DFT results

crystal; case; functional; remark; result
a free-standing (-111) film of 6 cation layers cut from monoclinic (P21/c) Hf0.5Zr0.5O2; Hf and Zr in alternate planes, bare, doped with 2 N for O and 1 O vacancy per 44 Å² cell, dopants in the middle layers; LDA on r²SCAN+rVV10 geometries; not checked against measurements; "N solution energy E_sol (NH3 as source, H2O as by-product) 3.198 eV per N; magnitude of the change in the vacuum-level step ΔE_vac due to doping 0.25 eV"
freestanding (-111)-oriented monoclinic HfO2 (P21/c) thin film with a thickness of 6 cation layers; bare, doped with 1 N for O and 1 F for O per 44 Å² cell, dopants in the middle layers; r²SCAN+rVV10; not checked against measurements; "solution energy (taking up HF and NH3 and giving off H2O) 1.804 eV per N; magnitude of the change in the vacuum-level step ΔE_vac due to doping 0.13 eV"
Pca2_1 ZrO2 (001) slab in vacuum (6 cation layers); polar axis c, 1×2 cell, with 2 × (OH⁻ added on the positive face and H⁺ added on the negative face), doped with 2 N for O and 1 O vacancy per 53 Å² cell, dopants in the outermost cation layer at the polarization's positive face; r²SCAN+rVV10; "not checked against measurements; includes a lasting rearrangement of the host"; N solution energy E_sol (NH3 as source, H2O as by-product) 2.156 eV per N